Formula	Space group	Case	Method	Result
BaO6SrZr2	P4/mmm	at 4.5 GPa	DFT-r2SCAN	mean atomic volume 14.2 Å³/atom
In3SbSe3Te3	Cm	-	DFT-PBEsol	mass density 6.353 g/cc; average nearest-neighbor distance ⟨d_NN⟩ 2.747 Å; lattice parameter a 19.34 Å; unit-cell parameter b 4.132 Å; cell length c 7.127 Å; cell angle beta (conventional cell) 94.44 °